First-principles data

Formula  Symmetry  Case  Functional  Calculated highest occupied to lowest unoccupied eigenvalue gap [eV]
stannite Cu$_2$ZnGeSe$_4$  I$\bar{4}$2m  Al-on-Ge substitution ($\mathrm{Al_{Ge}}$), 1 in every 4 substituted  PBEsol  0.000
C54 RuAl$_2$  -  Br-on-Ru substitution ($\mathrm{Br_{Ru}}$), 1 in every 8 substituted  TASK  0.000
YSc$_4$Al$_3$N$_8$  R3m  As-on-N substitution ($\mathrm{As_{N}}$) (site 7 of 8), 12.5% As doping  r2SCAN  0.000
In2NP  Pmm2  neutral In vacancy (next to 4 P), 24-atom cell  HSE06  0.000